We ran r²SCAN on IrAl3 (P63/mmc) and found that its magnetic moment is 0.0 μB/atom. When Mg2MoO4 (Fd-3m) is calculated with r²SCAN+U, the magnetic moment is 0.0 μB/atom. We ran r²SCAN on Sr$_3$HfO$_5$ (P4/mmm, tetragonal) and found that its formation energy is -3.3 eV/atom. We ran r²SCAN on Hf$_2$VN$_4$ (P$\bar{1}$, triclinic) (no spin) and found that its formation energy is -1.5 eV/atom. We ran r²SCAN+rVV10 on TaMoSe$_4$ (P$\bar{1}$, triclinic) and found that its crystallographic density D$_x$ is 7.37 g/cm^3, its crystal binding energy relative to isolated atoms is 4.98 eV/atom and its density of states at the Fermi level is 0.134 per eV per atom. When silver antimonate (AgSbO$_3$) (C2/m, monoclinic) is calculated with r²SCAN, the magnetic moment is 0.0 μB/atom. When BiPtAlSe4 (No. 2) is calculated with r²SCAN+rVV10, the magnetic moment is 0.0 μB/atom. When Nb$_5$Se$_4$ (I4/m, tetragonal) is calculated with r²SCAN, the mean atomic volume is 19 A^3/atom.